Simulation summary

amorphous ternary oxide containing indium and gallium in a mole ratio of 2 to 1, O atom (bonded to 2 In and 1 Ga at 1.82 to 2.35 Å), defect-free, quenched sample 8 / r2SCAN with semicore states (remark: such values missed their lab check; a learned potential made the glass) / ¹⁷O NMR quadrupolar coupling parameter C_Q: -3.73 MHz
amorphous ternary oxide containing indium and gallium in a mole ratio of 1 to 5, O atom (bonded to 3 Ga at 1.80 to 2.01 Å), defect-free, quenched sample 5 / r2SCAN with semicore states (remark: such values missed their lab check; a learned potential made the glass) / ¹⁷O NMR quadrupolar coupling parameter C_Q: 5.47 MHz
amorphous ternary oxide containing indium and gallium in a mole ratio of 1 to 1, O atom (neighbours Ga at 1.83 Å (which has 4 O), Ga at 1.94 Å (4 O), In at 2.08 Å (5 O); 2.47 Å from the defect) at interstitial H (charge -1; as H on metal; nearest metals Ga at 1.6 Å, In at 2.0 Å, Ga at 2.7 Å, In at 2.7 Å and Ga at 3.3 Å) / LAK on r2SCAN geometries (remark: such values missed their lab check; a learned potential made the glass; usually not the lowest form at this charge) / ¹⁷O NMR quadrupolar coupling parameter C_Q: 5.10 MHz / quadrupolar asymmetry parameter ηQ: 0.17
amorphous ternary oxide containing gallium and zinc in a mole ratio of 1 to 1, O atom (neighbours Ga at 1.81 Å (which has 4 O), Zn at 1.87 Å (3 O), Zn at 1.93 Å (4 O); 3.08 Å from the defect) at an O vacancy (charge +2; the missing O was bonded to 3 Ga; nearest metals Ga at 1.8 Å, Ga at 2.2 Å, Ga at 2.5 Å, Zn at 2.9 Å and Zn at 3.8 Å) / r2SCAN (remark: such values missed their lab check; a learned potential made the glass; includes a lasting rearrangement of the glass) / ¹⁷O NMR quadrupolar coupling parameter C_Q: 5.23 MHz / quadrupolar asymmetry parameter ηQ: 0.66
amorphous oxide with a metal composition of In:Ga:Zn = 3:2:1, O atom (bonded to 2 In and 1 Ga; 2.97 Å from the defect) at an O vacancy holding one H (charge -1; as H on metal; the missing O was bonded to 1 In, 1 Ga and 2 Zn; nearest metals Ga at 1.8 Å, Zn at 2.1 Å, In at 2.4 Å, Zn at 2.7 Å and Ga at 3.2 Å) / HSE06 on r2SCAN geometries (remark: such values missed their lab check; a learned potential made the glass; it may ionize in a larger cell; metals trap two of the electrons, and in HSE06 such forms are almost never as stable as charge +1; the sign means little, as η is near 1) / ¹⁷O NMR quadrupolar coupling parameter C_Q: 4.65 MHz
amorphous oxide with a metal composition of In:Ga:Zn = 3:1:1, O atom (bonded to 2 In and 1 Ga at 1.83 to 2.14 Å), defect-free, quenched sample 6 / LAK on r2SCAN geometries (remark: such values missed their lab check; a learned potential made the glass) / ¹⁷O NMR quadrupolar coupling parameter C_Q: 3.70 MHz
amorphous In-Zn oxide (In:Zn = 5:1), O atom (bonded to 3 In and 1 Zn; 3.60 Å from the defect) at an O vacancy (charge +2; the missing O was bonded to 4 In; nearest metals In at 2.1 Å, In at 2.4 Å, In at 2.6 Å, In at 3.1 Å and In at 3.1 Å) / HSE06 on r2SCAN geometries (remark: such values missed their lab check; a learned potential made the glass) / ¹⁷O NMR quadrupolar coupling parameter C_Q: 2.23 MHz
amorphous oxide with a metal composition of In:Ga:Zn = 2:1:3, O atom (bonded to 1 Ga and 3 Zn; 2.81 Å from the defect) at interstitial H (charge +1; as a hydroxyl; nearest metals Ga at 2.4 Å, Zn at 2.6 Å, Zn at 2.7 Å, In at 2.7 Å and Ga at 3.0 Å) / LAK on r2SCAN geometries (remark: such values missed their lab check; a learned potential made the glass) / ¹⁷O NMR quadrupolar coupling parameter C_Q: -3.46 MHz
amorphous oxide with a metal composition of In:Ga:Zn = 1:4:1, O atom (bonded to 3 Ga; 2.34 Å from the defect) at an O vacancy (charge 0; the missing O was bonded to 3 Ga; nearest metals Ga at 1.5 Å, Ga at 1.7 Å, Ga at 2.5 Å, Ga at 3.3 Å and Ga at 3.5 Å) / HSE06 on r2SCAN geometries (remark: such values missed their lab check; a learned potential made the glass) / ¹⁷O NMR quadrupolar coupling parameter C_Q: 4.79 MHz
a-Ga2O3, O atom (bonded to 3 Ga at 1.88 to 1.96 Å), defect-free, quenched sample 7 / LAK on r2SCAN geometries (remark: such values missed their lab check; a learned potential made the glass) / ¹⁷O NMR quadrupolar coupling parameter C_Q: 4.05 MHz
amorphous ternary oxide containing indium and gallium in a mole ratio of 1 to 2, O atom (bonded to 1 In and 2 Ga; 2.94 Å from the defect) at interstitial H (charge +1; as a hydroxyl; nearest metals In at 2.5 Å, In at 2.5 Å, In at 2.7 Å, Ga at 2.7 Å and Ga at 2.7 Å) / HSE06 on r2SCAN geometries (remark: such values missed their lab check; a learned potential made the glass) / ¹⁷O NMR quadrupolar coupling parameter C_Q: 5.48 MHz
amorphous In-Zn oxide (In:Zn = 1:2), O atom (neighbours Zn at 2.01 Å (which has 4 O), Zn at 2.01 Å (5 O), In at 2.14 Å (6 O), In at 2.22 Å (6 O); 3.49 Å from the defect) at an O vacancy holding one H (charge +1; as H on metal; the missing O was bonded to 2 In and 2 Zn; nearest metals Zn at 1.9 Å, In at 2.1 Å, In at 2.2 Å, Zn at 2.7 Å and Zn at 3.4 Å) / LAK on r2SCAN geometries (remark: such values missed their lab check; a learned potential made the glass; includes a lasting rearrangement of the glass) / ¹⁷O NMR quadrupolar coupling parameter C_Q: 1.88 MHz / quadrupolar asymmetry parameter ηQ: 0.42
amorphous oxide with a metal composition of In:Ga:Zn = 2:3:1, O atom (bonded to 2 Ga and 2 Zn; 2.64 Å from the defect) at an O vacancy holding one H (charge -1; as H on metal; the missing O was bonded to 1 In and 2 Ga; nearest metals In at 1.8 Å, Ga at 1.8 Å, Ga at 2.4 Å, Zn at 2.8 Å and In at 2.9 Å) / HSE06 on r2SCAN geometries (remark: such values missed their lab check; a learned potential made the glass; metals trap two of the electrons, and in HSE06 such forms are almost never as stable as charge +1) / ¹⁷O NMR quadrupolar coupling parameter C_Q: 2.38 MHz
a-In2O3, O atom (bonded to 4 In; 3.01 Å from the defect) at an O vacancy (charge 0; the missing O was bonded to 4 In; nearest metals In at 1.7 Å, In at 2.2 Å, In at 2.3 Å, In at 2.6 Å and In at 3.8 Å) / LAK on r2SCAN geometries (remark: such values missed their lab check; a learned potential made the glass; it may ionize in a larger cell; includes a lasting rearrangement of the glass) / ¹⁷O NMR quadrupolar coupling parameter C_Q: 2.08 MHz
amorphous oxide with a metal composition of In:Ga:Zn = 5:1:3, O atom (bonded to 2 Ga and 1 Zn; to 2 Ga and 2 Zn without the defect; 3.52 Å from the defect) at interstitial H (charge -1; as a hydroxyl; nearest metals Zn at 2.4 Å, Zn at 2.5 Å, In at 2.7 Å, In at 3.0 Å and Zn at 3.1 Å) / LAK on r2SCAN geometries (remark: such values missed their lab check; a learned potential made the glass; it may ionize in a larger cell; metals trap two of the electrons, and in HSE06 such forms are almost never as stable as charge +1) / ¹⁷O NMR quadrupolar coupling parameter C_Q: 4.42 MHz
amorphous ternary oxide containing indium and zinc in a mole ratio of 2 to 1, O atom (bonded to 3 In and 1 Zn; 3.28 Å from the defect) at interstitial H (charge +1; as a hydroxyl; nearest metals Zn at 2.4 Å, In at 2.6 Å, In at 2.8 Å, In at 2.9 Å and In at 3.0 Å) / HSE06 on r2SCAN geometries (remark: such values missed their lab check; a learned potential made the glass; the structure isn't a minimum in HSE06) / ¹⁷O NMR quadrupolar coupling parameter C_Q: 3.49 MHz
amorphous oxide with a metal composition of In:Ga:Zn = 4:1:1, O atom (bonded to 2 In and 2 Zn; 3.53 Å from the defect) at interstitial H (charge +1; as a hydroxyl; nearest metals In at 2.5 Å, Zn at 2.5 Å, In at 2.6 Å, In at 2.8 Å and In at 3.0 Å) / HSE06 on r2SCAN geometries (remark: such values missed their lab check; a learned potential made the glass) / ¹⁷O NMR quadrupolar coupling parameter C_Q: -2.17 MHz
amorphous ternary oxide containing indium and gallium in a mole ratio of 3 to 1, O atom (bonded to 3 In and 1 Ga; 2.95 Å from the defect) at interstitial H (charge +1; as a hydroxyl; nearest metals Ga at 2.2 Å, In at 2.6 Å, In at 2.6 Å, In at 2.7 Å and In at 2.7 Å) / r2SCAN (remark: such values missed their lab check; a learned potential made the glass) / ¹⁷O NMR quadrupolar coupling parameter C_Q: 3.17 MHz / quadrupolar asymmetry parameter ηQ: 0.14
amorphous ternary oxide containing gallium and zinc in a mole ratio of 5 to 1, O atom (bonded to 3 Ga; 2.36 Å from the defect) at interstitial H (charge -1; as a hydroxyl; nearest metals Ga at 2.4 Å, Ga at 2.6 Å, Ga at 2.7 Å, Zn at 3.0 Å and Ga at 3.2 Å) / r2SCAN (remark: such values missed their lab check; a learned potential made the glass; metals trap two of the electrons) / ¹⁷O NMR quadrupolar coupling parameter C_Q: 5.88 MHz / quadrupolar asymmetry parameter ηQ: 0.33